Within r2SCAN meta-GGA, hexagonal intermetallic FeRh6Pt in P-6m2, no. 187 is found to have a resistivity times mean free path along worst axis of 11.7 ×10⁻¹⁶ Ω m².
tetragonal intermetallic Pd3Au12In in P4/mmm, no. 123 was studied in r2SCAN meta-GGA, where its resistivity times mean free path along worst axis equals 15.2 ×10⁻¹⁶ Ω m².
Within r²SCAN+rVV10, Ba8GeN2 in C2/m is found to have a resistivity times mean free path along worst axis of 130 ×10⁻¹⁶ Ω m² and a spin polarisation of current of -31 %.
Within r2SCAN meta-GGA, tetragonal intermetallic Zr2MnAg in P4/mmm, no. 123 is found to have a resistivity times mean free path along worst axis of 11.6 ×10⁻¹⁶ Ω m² and a spin polarisation of current of 38 %.
CrFeCo2 in P4/mmm was studied in r2SCAN meta-GGA, where its resistivity times mean free path along worst axis equals 12.3 ×10⁻¹⁶ Ω m² and its spin polarisation of current equals -35 %.
Within r2SCAN meta-GGA, rhombohedral Mn3CrSe6 (manganese chromium selenide) in R-3, no. 148 is found to have a resistivity times mean free path along worst axis of 51.1 ×10⁻¹⁶ Ω m² and a spin polarisation of current of 100 %.
orthorhombic intermetallic Cu6GaSn in Pmm2, no. 25 was studied in r2SCAN meta-GGA, where its resistivity times mean free path along worst axis equals 9.43 ×10⁻¹⁶ Ω m².
hexagonal intermetallic LaNi3Ga2 in P6/mmm, no. 191 was studied in r2SCAN meta-GGA, where its resistivity times mean free path along worst axis equals 17.9 ×10⁻¹⁶ Ω m².
Within r2SCAN meta-GGA, monoclinic intermetallic Sr2RhAg in P21/m, no. 11 is found to have a resistivity times mean free path along worst axis of 78.4 ×10⁻¹⁶ Ω m².
Within r2SCAN meta-GGA, orthorhombic intermetallic Mg2HfPd3 in Cmmm, no. 65 is found to have a resistivity times mean free path along worst axis of 12.9 ×10⁻¹⁶ Ω m².
TiTa2Rh in P4mm was studied in r2SCAN meta-GGA, where its resistivity times mean free path along worst axis equals 20.6 ×10⁻¹⁶ Ω m².
Within r²SCAN+rVV10, monoclinic Sn6As5 (tin arsenide) in C2/m, no. 12 is found to have a resistivity times mean free path along worst axis of 22.9 ×10⁻¹⁶ Ω m².
orthorhombic Ni6GeB2 in Immm, no. 71 was studied in r2SCAN meta-GGA, where its resistivity times mean free path along worst axis equals 15.5 ×10⁻¹⁶ Ω m².
Within r2SCAN meta-GGA, orthorhombic intermetallic ScHf3Co4 in Pmmm, no. 47 is found to have a resistivity times mean free path along worst axis of 16.3 ×10⁻¹⁶ Ω m² and a spin polarisation of current of 67 %.
tetragonal Sr2Pt3AgSb4 (strontium platinum silver antimonide) in P-4m2, no. 115 was studied in r2SCAN meta-GGA, where its resistivity times mean free path along worst axis equals 35.1 ×10⁻¹⁶ Ω m².
Within r2SCAN meta-GGA, tetragonal intermetallic Sr2CuAg3Sn4 in P-4m2, no. 115 is found to have a resistivity times mean free path along worst axis of 21.2 ×10⁻¹⁶ Ω m².